When RuPd₂Au₆ (space group No. 71) is calculated with DFT (PBEsol), the calculated band gap is 0.00 eV.
We ran B3LYP on CSe₂ (space group No. 62) and found that its calculated band gap is 3.57 eV.
We ran hybrid DFT (HSE06) on MgHfPtZn (space group No. 216) and found that its calculated band gap is 0.00 eV.
When Fr₂NiH₄ (space group No. 139) is calculated with DD-RSH-CAM, the calculated band gap is 4.88 eV.
We ran hybrid DFT (HSE06) on ScLuO3 (space group R-3c) and found that its calculated band gap is 4.70 eV.
When Ti2BiSb3 (space group Fmm2) (+1% biaxial strain in the (001) plane, other dimensions held) is calculated with HSEsol, the calculated band gap is 0.00 eV.
We ran rVV10 on C₂₀H₁₀N₄S₂ (space group No. 2) (at a pressure of 1 GPa) and found that its calculated band gap is 0.53 eV.
We ran hybrid DFT (HSE06) on CoTiCl6 (space group R-3) (on the lattice of MnTiCl6) and found that its calculated band gap is 3.02 eV.
When In3GaS4 (space group Cm) (-1% biaxial strain in the (100) plane) is calculated with HSE06+D3(BJ), the calculated band gap is 1.96 eV.
We ran DFT (PBEsol) on ordered Hf₀.₅Zr₀.₅SiO₄ (space group No. 6) and found that its calculated band gap is 4.27 eV.
We ran MGGAC on Cd2Pb4I11Br (space group Pm) (on the lattice of Sr2Pb4I11Br) and found that its calculated band gap is 2.74 eV.
When PdSnS₄ (space group No. 10) is calculated with HSE06+D3(BJ) (remark: doubtful), the calculated band gap is 0.50 eV.
We ran r2SCAN+rVV10 on Sb₄S₃ (space group No. 166) (-1.5% equibiaxial strain in (0001)) and found that its calculated band gap is 0.00 eV.
We ran evGW0@PBEsol on Ba2SnSe2S2 (space group P21/m) and found that its calculated band gap is 3.19 eV.
We ran AM05 on AuAgPd₂In₂ (space group No. 156) and found that its calculated band gap is 0.00 eV.
We ran HSE06+D3(BJ) on C₁₁H₁₅CuCl₂N₂O₂ (space group No. 1) (at a pressure of 1 GPa) and found that its calculated band gap is 1.50 eV.
We ran B3LYP on PbCd₃S₄ (space group No. 6) and found that its calculated band gap is 2.00 eV.
When TiSb (space group No. 198) is calculated with TM, the calculated band gap is 0.00 eV.
When ScTiMn4 (space group F-43m) (spins up-up-down-down) is calculated with WC, the calculated band gap is 0.00 eV.
When CdAl₄P₄Se (space group No. 160) is calculated with PBE0-1/3, the calculated band gap is 3.50 eV.
When Fe3PtNi4 (space group C2/m) (-1.5% biaxial strain in the (010) plane) is calculated with DFT (r2SCAN), the calculated band gap is 0.00 eV.
When half-Heusler TiCoSb (space group F-43m) is calculated with PBE0, the calculated band gap is 2.19 eV.
When Nb2W2CN2 (space group P1) is calculated with HSEsol, the calculated band gap is 0.00 eV.
We ran MS-PBEl on NbSn₂S₆ (space group No. 12) and found that its calculated band gap is 0.00 eV.